Calculated properties

* clean GaP(110), etch step *Ga + *PH2 + HBr(g) → *Ga-Br + PH3(g) (HBr turning PH2 into PH3; once the site has reacted with 2 HBr), 1.25 nm² supercell: r²SCAN+rVV10 (remark: the saddle covers only a later part of the step) Bader charge of the reacting P atom at the transition state 0.70 e, Bader charge of the reacting Br atom at the transition state -0.28 e, Bader charge of the reacting H atom at the transition state 0.18 e